formula & symmetry & case & theory & remark & mean distance from Pt to its 6 nearest neighbours [Å] \\
\hline
SnPt$_{2}$Co$_{2}$U & #44 & (1,1) superlattice & GGA-PBEsol & doubtful & 2.571 \\